Q: What does r2SCAN give for an O atom (bonded to 2 In, 1 Ga and 1 Zn; 2.94 Å from the defect) at an O vacancy holding one H (charge +1; as H on metal; the missing O was bonded to 1 In and 2 Ga; nearest metals Ga at 1.9 Å, Ga at 2.1 Å, In at 2.3 Å, Zn at 2.8 Å and Zn at 3.1 Å) in amorphous form of InGaZnO4 (remark: such values missed their lab check; a learned potential made the glass; includes a lasting rearrangement of the glass)?
A: The ¹⁷O QCC (C_Q) is -1.80 MHz and the electric field gradient asymmetry parameter is 0.59.